Computed values

[DD-PBE0 on HSE06 geometries] monoclinic hafnia (space group No. 14), La–Cu complex (La(Hf)–Cu(i)), charge -1, spin 1/2, about C1 symmetry, nucleus: O with 4 Hf at 2.08 to 2.32 Å and 1 Cu at 2.23 Å, 2.23 Å from the atom with the most spin (remark: this charge is never the stable one): isotropic ¹⁷O hyperfine constant A_iso = -58.6 MHz, anisotropic ¹⁷O hyperfine coupling constant b (A∥ = a + 2b) = -11.4 MHz, eQV_zz/h at the ¹⁷O nucleus = 1.42 MHz, N↑ − N↓ in the atom's Voronoi cell = 0.082 electrons
[DFT (r2SCAN)] amorphous Ga-Zn oxide (Ga:Zn = 1:1), O atom (bonded to 1 Ga and 2 Zn; 2.47 Å from the defect) at an O vacancy holding one H (charge -1; as H on metal; the missing O was bonded to 2 Ga and 2 Zn; nearest metals Ga at 1.1 Å, Ga at 1.7 Å, Zn at 2.3 Å, Zn at 2.4 Å and Zn at 3.5 Å) (remark: such values missed their lab check; a learned potential made the glass; metals trap two of the electrons): ¹⁷O quadrupolar coupling constant C_Q = 4.42 MHz, electric-field-gradient (EFG) asymmetry η = 0.57
[hybrid DFT (HSE06)] O vacancy with added 2 H near the interface of Al-doped HfO2/SiO2 on Si(001), 0.5 Å into the amorphous SiO2 from interface 2, the first interface of SiO2 with HfO2 (remark: one site in one model; includes a wider rearrangement of the stack; the passivant doesn't stay bonded at the defect; not checked against measurements): Eb relative to 2 free H atoms (positive if bound), at fixed charge q = +2 = 4.67 eV
[DFT (r2SCAN)] gallium nitride, P–F complex (P(N)–F(i)), charge +3, C1 symmetry, local vibrational mode: the highest of 5, mainly a stretch of N-P (remark: the structure may be metastable in r2SCAN): harmonic wavenumber = 854 cm-1, ν̃_harm (¹⁴N → ¹⁵N at an N 1.71 Å from the defect P) = 834 cm-1
[LAK on r2SCAN geometries] amorphous phase of In-Ga-Zn-O with 1:3:6 cation stoichiometry, O atom (bonded to 1 Ga and 3 Zn; 2.81 Å from the defect) at an O vacancy with one H 2.9 Å away (charge -1; as H on metal; the missing O was bonded to 1 Ga and 3 Zn; the metals nearest to the vacant site are Zn at 1.7 Å, Ga at 1.7 Å, Zn at 1.7 Å, Zn at 2.6 Å and Zn at 2.9 Å) (remark: such values missed their lab check; a learned potential made the glass; metals trap two of the electrons, and in HSE06 such forms are almost never as stable as charge +1): ¹⁷O quadrupolar coupling constant C_Q = 2.19 MHz
[DFT (r2SCAN)] aluminum nitride, As atom occupying an Al lattice site, total magnetic moment 0 μB for q = 0 and 1 μB for q = -1 (remark: one charge is never the lowest (negative U); such energies were too low in their lab check): vertical photoionization energy for electron emission from charge state -1 = 2.42 eV, vertical emission energy for radiative capture of a hole by the defect in charge state -1 = 2.49 eV
[RPBE//rev-vdW-DF2] CH3OH* → CH3* + OH* on CO-precovered Ir(111) (7.8 CO/nm²), in-plane cell area 1.03 nm² (remark: the layer rearranges into a higher form than its reference, and a lower one may exist; a lower path, on which other bonds change too, may exist; the reactant is unbound in this method, so this means little): activation energy (Ea) relative to the adsorbed reactant state = 2.43 eV
[HISS] HZO (space group No. 7), N atom occupying an O lattice site, O site, 2 Hf + 1 Zr neighbours at a mean 2.11 Å, net moment 1 μB at charge +2 and 0 μB at charge +1, metastable form at charge +2 (remark: such values missed their lab check): vertical emission energy for radiative electron capture at charge state +2 = 2.80 eV, vertical photoionization energy for electron emission from charge state +1 = 5.78 eV
[HISS + transition-state theory with r2SCAN prefactors] interstitial H in amorphous In-Sn-Zn oxide (In:Sn:Zn = 1:1:1), mean over sites (remark: a learned potential made the glass; not checked against measurements; leaves out hops that are too fast for the theory, which lowers the mean): log10 proton hopping rate [s⁻¹], lowest-Ea jump to a neighboring O, charge +1, 100 °C = 3.3, log10 proton hopping rate [s⁻¹], lowest-Ea jump to a neighboring O, charge +1, 250 °C = 6.1, log10 proton hopping rate [s⁻¹], lowest-Ea jump to a neighboring O, charge +1, 400 °C = 7.7
[ωB97M-V/SMD//B3LYP-D4] Si–Ge bond oxidation in SiH(GeH3)(OH)-GeH3 (SiGe model cluster) by aqueous ClO⁻, 3 additional explicit water molecules, 1 M etchant, single-step oxidation (remark: this method missed its lab check): ΔGRC relative to isolated reactants (T = 25 °C) = 18.4 kJ mol⁻¹, Gibbs energy of the transition state relative to the separated reactants (Si-O forms, Ge-O forms, Si-Ge breaks and O-Cl breaks, 25 °C) = 39.4 kJ/mol, ΔGPC relative to isolated reactants (T = 25 °C) = -419.7 kJ mol⁻¹
[HSE06 ΔSCF on r2SCAN+rVV10 geometries] hydroxylated wurtzite ZnO(0001), with 5.6 bridging OH per nm², surface O atom (bonded to H and 2 Zn; donating an H bond to O; 0.2 Å above the adsorbate-free surface's top heavy atom; one of 2 alike) beside intact adsorbed N2H4, coverage 0.92 per nm² (remark: the slab has an unscreened polarization field; the slab's own field lowers the top's lines by roughly 0.2 eV against the substrate's; a bond of the surface opens): O 1s binding energy (referenced to the vacuum level of the adsorbate-free surface, calibrated to one measured line) = 533.96 eV, XPS chemical shift of O 1s from the substrate component = 0.85 eV
[dielectric-dependent range-separated hybrid r2SCAN] an adatom of K on free-standing monolayer GaSe (remark: such values missed their lab check): transition level (+1/−1) above Ev = 2.94 eV, transition level (+1/−1) below Ec = 0.80 eV, (+1/-1) transition level referenced to vacuum = -3.85 eV